Calculated properties

Sr<sub>2</sub>PdSb<sub>3</sub> (Pmm2, no. 25)
functional: r2SCAN+rVV10
mean Bader basin volume (Sr): 20.8 Å³
mean Bader basin volume (Pd): 27.8 Å³
mean Bader basin volume (Sb): 36.9 Å³

ZrRhAu<sub>2</sub> (I-4m2, no. 119)
functional: DFT (r2SCAN)
mean Bader basin volume (Zr): 12.5 Å³
mean Bader basin volume (Rh): 17.3 Å³
mean Bader basin volume (Au): 19.1 Å³

Y<sub>8</sub>SiTe<sub>3</sub>Se<sub>3</sub> (R-3m, no. 166)
functional: r2SCAN+rVV10
mean Bader basin volume (Y): 19.7 Å³
mean Bader basin volume (Si): 33.9 Å³
mean Bader basin volume (Te): 41.1 Å³
mean Bader basin volume (Se): 32.9 Å³

CaAgBiS<sub>3</sub> (P2<sub>1</sub>/m, no. 11)
functional: DFT (r2SCAN)
mean Bader basin volume (Ag): 18.3 Å³
mean Bader basin volume (Ca): 14.2 Å³
mean Bader basin volume (Bi): 21.3 Å³
mean Bader basin volume (S): 29.0 Å³

Ti<sub>3</sub>WIr<sub>2</sub> (P4/mmm, no. 123)
functional: DFT (r2SCAN)
mean Bader basin volume (Ti): 9.1 Å³
mean Bader basin volume (W): 20.5 Å³
mean Bader basin volume (Ir): 21.5 Å³

Na<sub>4</sub>CeIn<sub>3</sub>S<sub>8</sub> (R-3m, no. 166)
functional: DFT (r2SCAN)
mean Bader basin volume (Na): 9.4 Å³
mean Bader basin volume (Ce): 19.3 Å³
mean Bader basin volume (In): 15.5 Å³
mean Bader basin volume (S): 31.0 Å³

Ti<sub>2</sub>NbAuN (P4/mmm, no. 123)
functional: DFT (r2SCAN)
mean Bader basin volume (Ti): 10.3 Å³
mean Bader basin volume (Nb): 14.3 Å³
mean Bader basin volume (Au): 26.6 Å³
mean Bader basin volume (N): 10.7 Å³

Rb<sub>2</sub>UPo<sub>3</sub> (C2/m, no. 12)
functional: r2SCAN+rVV10
mean Bader basin volume (Rb): 30.6 Å³
mean Bader basin volume (U): 25.1 Å³
mean Bader basin volume (Po): 56.7 Å³

Rb<sub>2</sub>Pb<sub>2</sub>Ge<sub>2</sub>O<sub>7</sub> (P-3m1, no. 164)
functional: DFT (r2SCAN)
mean Bader basin volume (Rb): 25.1 Å³
mean Bader basin volume (Pb): 28.3 Å³
mean Bader basin volume (Ge): 8.2 Å³
mean Bader basin volume (O): 16.9 Å³

SrAcTcN<sub>4</sub> (P2<sub>1</sub>/m, no. 11)
functional: DFT (r2SCAN)
mean Bader basin volume (Sr): 19.0 Å³
mean Bader basin volume (Ac): 22.4 Å³
mean Bader basin volume (Tc): 11.6 Å³
mean Bader basin volume (N): 18.4 Å³

GaSn<sub>4</sub>Te<sub>5</sub> (Immm, no. 71)
functional: r2SCAN+rVV10
mean Bader basin volume (Ga): 20.5 Å³
mean Bader basin volume (Sn): 25.1 Å³
mean Bader basin volume (Te): 36.4 Å³

Ag<sub>4</sub>PuF<sub>10</sub> (I4/m, no. 87)
functional: r2SCAN+U
mean Bader basin volume (Ag): 16.6 Å³
mean Bader basin volume (Pu): 15.1 Å³
mean Bader basin volume (F): 12.9 Å³

Li<sub>3</sub>V<sub>2</sub>F<sub>8</sub> (P2<sub>1</sub>/c, no. 14)
functional: r2SCAN+U
mean Bader basin volume (Li): 3.0 Å³
mean Bader basin volume (V): 8.9 Å³
mean Bader basin volume (F): 14.0 Å³

BaMg<sub>30</sub>FeO<sub>32</sub> (P4/mmm, no. 123)
functional: r2SCAN+U
mean Bader basin volume (Ba): 18.1 Å³
mean Bader basin volume (Mg): 4.6 Å³
mean Bader basin volume (Fe): 9.0 Å³
mean Bader basin volume (O): 14.4 Å³

ordered K<sub>1.5</sub>Na<sub>0.5</sub>NpS<sub>3</sub> (C2/m, no. 12)
functional: r2SCAN+rVV10
mean Bader basin volume (K): 21.0 Å³
mean Bader basin volume (Na): 9.4 Å³
mean Bader basin volume (Np): 19.3 Å³
mean Bader basin volume (S): 33.6 Å³

RaFeIO<sub>6</sub> (P312, no. 149)
functional: DFT (r2SCAN)
mean Bader basin volume (Ra): 30.1 Å³
mean Bader basin volume (Fe): 7.9 Å³
mean Bader basin volume (I): 8.6 Å³
mean Bader basin volume (O): 15.7 Å³